| formula | system | method | remark | result |
|---|---|---|---|---|
| a-InGaZnO4 (cooling rate 3 K/ps) | O atom (neighbours Ga at 1.83 Å (which has 4 O), In at 2.05 Å (5 O), In at 2.23 Å (6 O)), melt-quench model no. 5, without defects | HSE06 ΔSCF on r²SCAN geometries | not checked against measurements; a learned potential made the glass | core-level O 1s binding-energy shift (relative to its element's mean in the defect-free film) -0.33 eV |
| SiO2(101) (α-cristobalite, single SiOH: 4.9 nm⁻²) | O atom (in C9H17HfN2O3; bonded to H and O; donating an H bond to O) of the adsorbed product of the step O-Hf(C5H5)(NMe2)2* + O3 → O-Hf(C5H5)(NMe2)(NMeCH2-OOOH)* (earlier: HfCp(NMe2)3 binds at O-H and loses NMe2 as HNMe2), at a coverage of 0.61/nm² | PBEsol ΔSCF on r²SCAN+rVV10 geometries | not checked against measurements; the product may have lower forms; less sure, as electrons probably drifted into a level that the hole pulls down | core-level O 1s binding-energy shift (relative to O bonded to O in gaseous O3) -2.73 eV |